Calculations on a substitutional Bi impurity at the As site in zinc-blende gallium monoarsenide (F-43m) (substitution level 1/16) with PET-OMat-S+D3(BJ) (machine-learned potential) yield an energy of substitution of 1.15 eV.
Calculations on a nanosheet of Sb2Te3 (diantimony tritelluride) (R-3m) (1L) with HSE06 hybrid DFT yield an electron affinity χ of 3.99 eV.
Calculations on LaErO3(11-20) surface (P3m1) (3.8 Å thick film) with DFT (PBE) yield a net magnetization of 0.60 μB/atom.
Calculations on B2 LiMg (Pm-3m) with MEAM (force field) (remark: doubtful: the cell and its end members may not have kept one structure) yield an enthalpy of mixing ΔH_mix with respect to pure Im-3m lithium and Im-3m magnesium of -53.42 meV/atom.
With r2SCAN meta-GGA, we obtain for Ga substituting for Sn in SnSi3 (P3m1) (1 in 9) a lattice parameter along the a axis of 3.995 angstrom, a lattice parameter c of 6.683 angstrom and a per-atom volume change ΔV/V0 of -1.579 %.
With DFT-LDA, we obtain for Mo4S3Te5 (Pm) a harmonic mean of the directional hole effective masses of 1.784 m_0.
Calculations on Ir3Pt(001) surface (Pmmn) (10.9 Å thick film) with DFT (PBE) yield a work function Φ of 4.86 eV.
With WC, we obtain for TiTaGe2Si2(100) surface (C2) (4.3 Å thick film) a theoretical energy gap of 0.00 eV.
With HSE06@PBE, we obtain for rock-salt yttrium(III) nitride(001) surface (9.8 Å thick film) an ionisation energy of 3.91 eV.
With DFT (PBEsol), we obtain for neutral H at an interstitial site in TaW2Mo2C5 (P3m1) (supercell size: 40 atoms, reference: pure elements) an E_form of -0.06 eV.
With PET-OMat-S (machine-learned potential), we obtain for the (11-20) surface of TaNbN2 (P-6m2) (5.9 Å film) a surface energy per unit area of 2.18 J/m2.
With RPBE, we obtain for a substitutional Hf impurity at the Y site in YScIn2N4 (Pmmm) (substitution level 1/4) a theoretical widest gap in the density of states around EF of 0.305 eV and a theoretical gap between the highest occupied and lowest unoccupied levels of 0.000 eV.